Computed values

anatase TiO2:Sc,Li (1 Sc replacing Ti, 1 interstitial Li, 8-formula-unit cell), minimum-energy configuration among those examined, symmetry P1, at zero applied stress, ideal anatase axes ordered a ≤ b by PBEsol (remark: the same calculation in r2SCAN+rVV10 missed its lab check; functionals give different space groups; the cell is polar, so this may be a frozen ferroelectric's response) => soft-mode frequency along the a axis 125 1/cm, soft phonon frequency for polarization along b 61 1/cm, soft-mode frequency ω_s in the c direction 311 1/cm, ratio of the soft-mode dielectric strength to the ionic permittivity along a 0.25, fraction of the b-axis ionic permittivity due to the soft mode 0.21, relative contribution of the soft mode to the lattice dielectric constant along c 0.31
Ruddlesden-Popper phase Sr2ZrO4, epitaxial (001) film at 0% misfit strain, P42/ncm symmetry, axes referred to the undistorted Ruddlesden-Popper cell, a ≤ b by LDA (remark: the same calculation in r2SCAN+rVV10 missed its lab check; r2SCAN+rVV10 missed a lab check of how strain shifts anatase's soft mode) => soft-mode frequency along the a axis 142 1/cm, soft phonon frequency for polarization along b 142 1/cm, soft-mode frequency ω_s in the c direction 176 1/cm, ratio of the soft-mode dielectric strength to the ionic permittivity along a 0.24, fraction of the b-axis ionic permittivity due to the soft mode 0.24, relative contribution of the soft mode to the lattice dielectric constant along c 0.32
TiO2:Sn (rutile, 1 Sn_Ti in 8 f.u.), stress-free, space group C2/m, the ideal rutile cell's axes a ≤ b by PBEsol (remark: the same calculation in r2SCAN+rVV10 missed its lab check; undoped rutile TiO2 comes out much too soft) => soft-mode frequency along the a axis 43 1/cm, soft phonon frequency for polarization along b 43 1/cm, soft-mode frequency ω_s in the c direction 43 1/cm, ratio of the soft-mode dielectric strength to the ionic permittivity along a 0.42, fraction of the b-axis ionic permittivity due to the soft mode 0.42, relative contribution of the soft mode to the lattice dielectric constant along c 0.17
NdAlO3 in its perovskite form, space group Pnma, zero stress, pseudocubic axes with a ≤ b ≤ c by PBEsol (remark: the same calculation in r2SCAN+rVV10 missed its lab check; functionals give different space groups) => soft-mode frequency along the a axis 194 1/cm, soft phonon frequency for polarization along b 168 1/cm, soft-mode frequency ω_s in the c direction 168 1/cm, ratio of the soft-mode dielectric strength to the ionic permittivity along a 0.70, fraction of the b-axis ionic permittivity due to the soft mode 0.46, relative contribution of the soft mode to the lattice dielectric constant along c 0.46
oxygen-deficient Al-doped rutile TiO2 (2 Ti-site Al and 1 O vacancy in 16 f.u.), lowest arrangement found, (101) film clamped to the lattice of IrO2, space group Cm, the ideal rutile cell's axes by LDA (remark: the same calculation in r2SCAN+rVV10 missed its lab check; the rutile cell can't hold a distortion that may lower it; functionals give different space groups; for one orientation of the dopants; the cell is polar, so this may be a frozen ferroelectric's response; r2SCAN+rVV10 missed a lab check of how strain shifts anatase's soft mode; undoped rutile TiO2 comes out much too soft) => soft-mode frequency along the a axis 88 1/cm, soft phonon frequency for polarization along b 88 1/cm, soft-mode frequency ω_s in the c direction 61 1/cm, ratio of the soft-mode dielectric strength to the ionic permittivity along a 0.37, fraction of the b-axis ionic permittivity due to the soft mode 0.26, relative contribution of the soft mode to the lattice dielectric constant along c 0.62
LaScO3 in its perovskite form, (001)-oriented film under -3% biaxial strain, space group P21/m, pseudocubic setting with a ≤ b by LDA (remark: the same calculation in r2SCAN+rVV10 missed its lab check; r2SCAN+rVV10 missed a lab check of how strain shifts anatase's soft mode) => soft-mode frequency along the a axis 180 1/cm, soft phonon frequency for polarization along b 149 1/cm, soft-mode frequency ω_s in the c direction 103 1/cm, ratio of the soft-mode dielectric strength to the ionic permittivity along a 0.13, fraction of the b-axis ionic permittivity due to the soft mode 0.45, relative contribution of the soft mode to the lattice dielectric constant along c 0.10
(Al, F) co-doped rutile TiO2 with 1 Al replacing Ti and 1 F replacing O in 8 formula units, most stable configuration found, (001)-oriented film, 0% in-plane biaxial strain, Cm symmetry, axes of the ideal rutile cell, a ≤ b by r²SCAN+rVV10 (remark: this method missed its lab check; r2SCAN+rVV10 missed a lab check of how strain shifts anatase's soft mode; undoped rutile TiO2 comes out much too soft) => soft-mode frequency along the a axis 99 1/cm, soft phonon frequency for polarization along b 99 1/cm, soft-mode frequency ω_s in the c direction 119 1/cm, ratio of the soft-mode dielectric strength to the ionic permittivity along a 0.14, fraction of the b-axis ionic permittivity due to the soft mode 0.14, relative contribution of the soft mode to the lattice dielectric constant along c 0.64
anatase TiO2:Ga,Li (1 Ga replacing Ti, 1 interstitial Li, 8-formula-unit cell), minimum-energy configuration among those examined, symmetry P222, at zero applied stress, ideal anatase axes ordered a ≤ b by LDA (remark: the same calculation in r2SCAN+rVV10 missed its lab check) => soft-mode frequency along the a axis 121 1/cm, soft phonon frequency for polarization along b 121 1/cm, soft-mode frequency ω_s in the c direction 73 1/cm, ratio of the soft-mode dielectric strength to the ionic permittivity along a 0.10, fraction of the b-axis ionic permittivity due to the soft mode 0.10, relative contribution of the soft mode to the lattice dielectric constant along c 0.21
oxygen-deficient La-doped rutile TiO2 (2 Ti-site La and 1 O vacancy in 8 f.u.), lowest-energy site configuration examined, film of (001) orientation biaxially strained to 0%, P1 space group, axes as in ideal rutile with b ≥ a by PBEsol (remark: the same calculation in r2SCAN+rVV10 missed its lab check; the rutile cell is partly reconstructed; r2SCAN+rVV10 missed a lab check of how strain shifts anatase's soft mode; undoped rutile TiO2 comes out much too soft) => soft-mode frequency along the a axis 180 1/cm, soft phonon frequency for polarization along b 226 1/cm, soft-mode frequency ω_s in the c direction 119 1/cm, ratio of the soft-mode dielectric strength to the ionic permittivity along a 0.12, fraction of the b-axis ionic permittivity due to the soft mode 0.12, relative contribution of the soft mode to the lattice dielectric constant along c 0.11
Sr-substituted rocksalt MgO (1 Sr_Mg per 16-f.u. cell), stress-free, space group Im-3m, pseudocubic axes a ≤ b ≤ c by PBEsol (remark: the same calculation in r2SCAN+rVV10 missed its lab check) => soft-mode frequency along the a axis 249 1/cm, soft phonon frequency for polarization along b 249 1/cm, soft-mode frequency ω_s in the c direction 249 1/cm, ratio of the soft-mode dielectric strength to the ionic permittivity along a 0.17, fraction of the b-axis ionic permittivity due to the soft mode 0.17, relative contribution of the soft mode to the lattice dielectric constant along c 0.17
RP-phase Sr3Ti2O7 co-doped with 2 La at the Sr site and 2 Sc at the Ti site per 2 f.u., lowest arrangement found, stress-free, space group P-1, the ideal Ruddlesden-Popper cell's axes a ≤ b by PBEsol (remark: the same calculation in r2SCAN+rVV10 missed its lab check) => soft-mode frequency along the a axis 121 1/cm, soft phonon frequency for polarization along b 121 1/cm, soft-mode frequency ω_s in the c direction 141 1/cm, ratio of the soft-mode dielectric strength to the ionic permittivity along a 0.33, fraction of the b-axis ionic permittivity due to the soft mode 0.23, relative contribution of the soft mode to the lattice dielectric constant along c 0.13
BaTiO3 in its perovskite form, (001) epi film fully strained to SrVO3, SG P4mm, pc axes a ≤ b by r²SCAN+rVV10 (remark: this method missed its lab check; the cell is polar, so this may be a frozen ferroelectric's response; r2SCAN+rVV10 missed a lab check of how strain shifts anatase's soft mode) => soft-mode frequency along the a axis 221 1/cm, soft phonon frequency for polarization along b 221 1/cm, soft-mode frequency ω_s in the c direction 168 1/cm, ratio of the soft-mode dielectric strength to the ionic permittivity along a 0.80, fraction of the b-axis ionic permittivity due to the soft mode 0.80, relative contribution of the soft mode to the lattice dielectric constant along c 0.63